r²SCAN+rVV10//rev-vdW-DF2 predicts that the reaction RuO(EtCp)* → Ru(EtCp)* + O* on Ru(10-15) (remark: the same calculation in rev-vdW-DF2 missed its lab check) has an activation energy from the adsorbed reactant of 0.60 eV. RPBE//rev-vdW-DF2 predicts that Mo(321): C2H4* → 2 CH2* has an activation energy from the adsorbed reactant of 0.82 eV and an apparent activation energy relative to the gas-phase reactant of 0.03 eV. RPBE//rev-vdW-DF2 gives the reaction C2* → 2 C* on Al-terminated θ-CuAl2(001) (remark: the saddle has no imaginary mode on a rigid slab) an activation energy from the adsorbed reactant of 2.04 eV. optB88-vdW//rev-vdW-DF2 gives the formation of Ta(CH3C(CH2)CH3)Br4* and H* from Ta(CH3CH(CH2)CH3)Br4* on the Al-terminated (110) facet of Al3Ta (remark: the same calculation in rev-vdW-DF2 missed its lab check; the barrier may be too low, as DFT didn't follow the whole path) an activation energy from the adsorbed reactant of 1.51 eV. optB88-vdW//rev-vdW-DF2 predicts that CH3C(O)NCH* dissociation to CH3C(O)NC* + H* at the (111) surface of rhodium (remark: the same calculation in rev-vdW-DF2 missed its lab check; the saddle has no imaginary mode on a rigid slab) has an activation energy from the adsorbed reactant of 0.48 eV. r²SCAN+rVV10//rev-vdW-DF2 gives the reaction Si2H6* → SiH3SiH2* + H* on Si-terminated CoSi2(111) precovered with 5.4 SiCl per nm² (1.12 nm² cell) (remark: the same calculation in rev-vdW-DF2 missed its lab check on clean surfaces' barriers) an activation energy from the adsorbed reactant of 0.60 eV, a reverse activation barrier from the separately adsorbed products of 1.60 eV and an apparent activation energy relative to the gas-phase reactant of 0.14 eV. rev-vdW-DF2 gives the breakup of the adsorbed acetylacetonate complex Ni(CH3C(O)CHC(CH2)O)(acac) into the adsorbates Ni(acac) and CH3C(O)CHC(CH2)O on nickel/silicon-terminated NiSi(111) (acac: acetylacetonate) (remark: this method missed its lab check; close to its periodic image, so may depend on the cell's size; the surface itself rearranges; the barrier may be too low, as DFT didn't follow the whole path) an activation energy from the adsorbed reactant of 0.63 eV. rev-vdW-DF2 predicts that the surface step SiH3OC(CF3)(CHC(CF3)(O))* → SiH2OC(CF3)(CHC(CF3)(O))* + H* on the Ir(211) surface (remark: this method missed its lab check; it probably has a faster way to split; the saddle is mainly another motion than the bond's breaking) has an activation energy from the adsorbed reactant of 0.03 eV and an apparent activation energy relative to the gas-phase reactant of -2.63 eV. r²SCAN+rVV10//rev-vdW-DF2 gives the reaction Al(iPr-amd)Cl2* → AlCl2* + iPr-amd* on Al/Ni-terminated NiAl(110) (iPr-amd: N,N'-diisopropylacetamidinate) (remark: the same calculation in rev-vdW-DF2 missed its lab check) an activation energy from the adsorbed reactant of 0.47 eV and an apparent activation energy relative to the gas-phase reactant of -0.78 eV. rev-vdW-DF2 gives the dissociation of adsorbed CH2CHC into adsorbed CHCHC and H on Mo/N-terminated β-Mo2N(001) (remark: this method missed its lab check; the program warned about an electronic state) an activation energy from the adsorbed reactant of 1.54 eV. optB88-vdW//rev-vdW-DF2 predicts that SiBrN(CH3)2(a) → SiN(CH3)2(a) + Br(a) on the Si-terminated (112) face of the tetragonal polymorph of MoSi2 (remark: the same calculation in rev-vdW-DF2 missed its lab check) has an activation energy from the adsorbed reactant of 0.30 eV.